amorphous InGaZnO4 of low density (5.24 g/cm³), O atom (bonded to 1 In and 2 Ga; 3.72 Å from the defect) at interstitial H (charge -1; as a hydroxyl; nearest metals Zn at 2.5 Å, In at 2.5 Å, In at 2.6 Å, Zn at 2.6 Å and In at 3.6 Å)
functional: LAK on r2SCAN geometries
remark: such values missed their lab check; a learned potential made the glass; metals trap two of the electrons, and in HSE06 such forms are almost never as stable as charge +1; includes a lasting rearrangement of the glass
oxygen-17 quadrupolar coupling C_Q: -5.04 MHz